MgAl<sub>2</sub>Te<sub>2</sub>Br<sub>2</sub> (P3m1) by r2SCAN+rVV10 => cell volume per atom 29.6 Å³/atom
Pb2P2O7 (C2/m) by DFT-PBE => magnetic moment 0.00 Bohr magnetons per atom